First-principles data

When the gas-phase reaction GaMe2(NEt2) → GaMe2(NHEt) + C2H4 is calculated with CCSD(T)//PBE0-D3(BJ) (remark: not checked against measurements), the ΔH‡_298K for a single step is 283.1 kJ/mol.
When the reaction PhSH → SPh* + H* (by S-H scission, opening one of the surface's Si-O bonds; PhSH = benzenethiol) on amorphous SiO2 with 4.1 OH per nm² (1.45 nm² cell, gas at 10 Pa) is calculated with transition-state theory on ωB97M-V//r2SCAN+rVV10 (remark: r2SCAN+rVV10 missed its lab check on sticking probabilities; one patch of a glass that a learned potential made; the slab has a lower form; with estimated vibrations), the common logarithm of the forward reaction rate coefficient (per second, from the adsorbed state) at 250 °C is -4.3.
We ran rev-vdW-DF2 on Si-terminated MnP-type RhSi(011) with one Si atom replaced by Ge at a depth of 2.6 Å (crystal axes b, a, c in order of increasing length) (remark: this method missed its lab check on pure metals) and found that its Ge_Si defect formation energy with chemical potentials from solid Ge and solid Si is 0.68 eV and its energy of segregation from the corresponding site 4.2 Å deep to this site (negative if favorable) is 0.05 eV.
When the gas-phase ligand exchange via proton transfer WCl5 + HN(CH3)2 → W(N(CH3)2)Cl4 + HCl is calculated with transition-state theory with Eckart tunneling on PBE0-D3(BJ)//ωB97X-D3(BJ) (remark: the same calculation in ωB97M-V missed its lab check on rates; strong spin-orbit coupling is left out), the log₁₀ of the second-order rate constant (cm³ molecule⁻¹ s⁻¹) in the infinite-pressure limit at 100 °C is -16.5, the log₁₀ of the second-order rate constant (cm³ molecule⁻¹ s⁻¹) in the infinite-pressure limit at 200 °C is -16.0, the log₁₀ of the second-order rate constant (cm³ molecule⁻¹ s⁻¹) in the infinite-pressure limit at 300 °C is -15.7 and the log₁₀ of the second-order rate constant (cm³ molecule⁻¹ s⁻¹) in the infinite-pressure limit at 400 °C is -15.4.
We ran HSE06 ΔSCF on a Si atom (bonded to 4 C at 1.84 to 1.99 Å; bonded to the added C; 3.2 Å into the 4H-SiC from the interface at the Si face (0001) of 4H-SiC) at interstitial C (charge +2; 4.2 Å into the 4H-SiC from the interface at the Si face (0001) of 4H-SiC) in a stack of SiO2 on the {0001} faces of 4H-SiC (remark: atoms' shifts narrowly missed their lab check; one small model of the interface; the frozen core made Si's shifts 12% too large in test molecules) and found that its E_B(Si 2p, with defect) − E_B(Si 2p, same atom without defect) is 1.55 eV.
When a Zn atom (bonded to 4 O; 2.76 Å from the defect) at interstitial H (charge -1; as H on metal; nearest metals Zn at 1.6 Å, Zn at 1.7 Å, Ga at 2.3 Å, Zn at 2.8 Å and In at 3.1 Å) in amorphous In-Ga-Zn-O (In:Ga:Zn = 1:3:6) is calculated with LAK on r2SCAN geometries (remark: such values missed their lab check; a learned potential made the glass; usually not the lowest form at this charge), the ⁶⁷Zn NQCC (C_Q) is 24.6 MHz.
When slip by 1/6[11-2] on (111) in CdTe (space group F-43m) (in the glide set, beside an intrinsic fault, as in twinning) is calculated with HSE06 on r2SCAN geometries (remark: not checked against measurements), the unstable stacking fault energy γ_usf relative to the perfect crystal, relaxed only along the fault normal is 497 mJ/m² and the γ at the end point of the slip curve, zero at the perfect crystal, atoms relaxed only perpendicular to the slip plane is 11.2 mJ/m².
When (cyclopentadienyl)tris(dimethylamido)hafnium adsorbed on a full inhibitor layer of iodoethane (bound by EtI → C2H5* + I*; 1.7 per nm²) on a-HfO2 slab with 6.7 surface OH per nm² (lateral cell area: 1.19 nm²) is calculated with optB88-vdW//r2SCAN+rVV10 (remark: not checked against measurements; one patch of a glass that a learned potential made), the molecular adsorption energy (negative if bound) is -1.28 eV.
We ran DFT (r2SCAN) on a Ga atom (bonded to 5 O; 3.90 Å from the defect) at an O vacancy (charge +2; the missing O was bonded to 2 In and 2 Zn; nearest metals In at 2.4 Å, Zn at 2.4 Å, Zn at 2.5 Å, In at 2.7 Å and Ga at 3.4 Å) in amorphous InGaZnO4 of low density (5.24 g/cm³) (remark: such values missed their lab check; a learned potential made the glass) and found that its ⁷¹Ga QCC (C_Q) is -9.2 MHz and its EFG asymmetry parameter η is 0.72.
We ran DFT (r2SCAN) on an O vacancy in amorphous In-Zn oxide (In:Zn = 1:1) (Fermi level at the conduction band minimum, against ½O2) (remark: a learned potential made the glass; not checked against measurements) and found that its standard deviation across samples of the minimum formation energy over all sites, charge +2 is 0.15 eV and its standard deviation across samples of the minimum formation energy over all sites, charge 0 is 0.18 eV.
When a vacancy–C defect pair (V_N–C_N) in β-Si3N4 (space group P63/m) (charge +1, spin 1/2, on the N site with 3 Si at a mean 1.74 Å and the N site with 3 Si at a mean 1.74 Å, about C1 symmetry, nucleus: N with 3 Si at 1.73 to 1.75 Å, 3.09 Å from the atom with the most spin) is calculated with hybrid DFT (HSE06) (remark: this charge is never the stable one), the ¹⁴N A-tensor eigenvalue of smallest magnitude is 1.58 MHz, the principal component of A(¹⁴N) with the second-largest magnitude is 1.60 MHz, the largest-magnitude principal value of the ¹⁴N hyperfine tensor is 5.87 MHz and the core contribution to A_iso(¹⁴N) is -1.26 MHz.
When Ni5Al3 (space group Cmmm) (no deviation from stoichiometry, axial ratio b/a greater than 1) is calculated with RPBE + transition-state theory with r2SCAN vibrations (remark: the same calculation in r2SCAN missed its lab check on diffusion in compounds; a lower path may exist), the E_a of the net-transport (non-tracer) diffusivity of Al along b at 300 °C is 3.28 eV, the log₁₀(D_b / cm² s⁻¹) for net Al transport at 100 °C (non-tracer) is -44.0, the log₁₀(D_b / cm² s⁻¹) for net Al transport at 300 °C (non-tracer) is -28.6 and the log₁₀(D_b / cm² s⁻¹) for net Al transport at 400 °C (non-tracer) is -24.3.